With r2SCAN, we obtain for rhombohedral CdGeN2 [R3m] (remark: doubtful) a density of states within about 0.4 eV of the Fermi energy of 0.097 states/eV per atom.